At the r²SCAN+U level, F6 La1 V1 [Fm3̄m] shows an electron band mass of 8.30 m_0.
At the DFT (r2SCAN) level, Al1 Sn1 Y2 [Amm2] shows a λ at the reflectance dip of 460 nm and a R at the reflectance dip of 37 %.
At the DFT (r2SCAN) level, ordered HfGa₀.₅Al₁.₅ [R3̄m] shows a magnitude of CQ(Ga) of 3.64 MHz, a highest zero-field quadrupole resonance frequency of the Ga nuclei of 1.82 MHz, an electric field gradient (EFG) Vzz at aluminum nuclei of 1.10 ×10²¹ V/m², an EFG asymmetry (Al) of 0.36, a magnitude of CQ(Al) of 3.88 MHz and a highest zero-field quadrupole resonance frequency of the Al nuclei of 1.14 MHz.
At the DFT (r2SCAN) level, Bi1 C1 Zr3 [Cmmm] shows a zirconium 4d occupation number per atom of 3.0, a Zr 4d-band center vs. EF (occupied states) of -2.25 eV, a carbon 2p occupation number per atom of 3.3, a C 2p-band center vs. EF (occupied states) of -3.39 eV, a bismuth 6s occupation number per atom of 1.6 and a Bi 6s-band center vs. EF (occupied states) of -11.72 eV.
At the r²SCAN+U level, Li3 Ni2 O6 Os1 [C2/m] shows an atomic volume of 9 Å3/atom.
At the DFT (r2SCAN) level, Ir3 Sc1 Si7 [R3̄c] shows a computed band gap in the presence of spin-orbit coupling of 0.00 eV.
According to DFT (r2SCAN), Zn2MoO4(SeO3) [P21] has a K0 of 47 GPa.
According to r²SCAN shifted to the HSE06 gap, barium tellurite [P2₁/c] has a direct-transition absorption onset at α = 1 × 10⁴ cm⁻¹ of 5.22 eV, a computed absorption onset relative to the band gap of 0.05 eV, a direct-transition absorption onset at α = 10 × 10⁴ cm⁻¹ of 5.36 eV, an absorption coefficient at 589 nm from direct transitions of 0.00 per μm and a maximum theoretical PV efficiency for a 0.5-micrometer-thick absorber (direct absorption only) of 0.0 %.